DFT results

r2SCAN predicts that InSn in Cmmm has an imaginary part of the dielectric constant due to interband transitions at 3 eV of 7.2 and an imaginary part of the dielectric constant due to interband transitions at 5 eV of 1.3.
r2SCAN+U gives Ca2VO3 (calcium vanadium oxide) in Immm a convex hull distance ΔE_hull of 42 meV per atom and a crystallographic density Dx of 4.01 g/cm^3.
r2SCAN+rVV10 gives Rb2U2SnSe6 in C2/m a main component Vzz of the EFG tensor at Rb of -4.01 ×10²¹ V/m², an asymmetry parameter η of the Rb EFG tensor of 0.42, a size of the Rb NMR quadrupolar coupling CQ of 12.9 MHz, a highest NQR transition frequency for Rb of 6.65 MHz, a main component Vzz of the EFG tensor at Sn of -2.01 ×10²¹ V/m² and an asymmetry parameter η of the Sn EFG tensor of 0.34.
r2SCAN gives the Pd-Pt-Al compound PdPt3Al4 in R3 an average Bader volume per Pd atom of 20.4 Å3, an average Bader volume per Pt atom of 24.7 Å3 and an average Bader volume per Al atom of 5.3 Å3.
r2SCAN with spin–orbit coupling predicts that C2H5N4Cl in P21 has a valence-band spin splitting Δv of 10 meV, a valence-band spin-splitting constant of 0.11 eV Å and an energy separation of the spin-split conduction bands of 0.00 meV.
r2SCAN gives the Zr-Fe-Zn compound Zr6Fe2Zn in Immm a mean atomic volume of 19.7 Å^3/atom.
r2SCAN predicts that the Ca-Pd-Zn compound Ca3Pd2Zn4 in C2/m has a mean atomic volume of 20.9 Å^3/atom.
r2SCAN predicts that the Sc-Au-Zn compound ScAu4Zn6 in P-6m2 has a shortest Au–Zn distance of 2.53 Å and a shortest Sc–Au distance of 3.07 Å.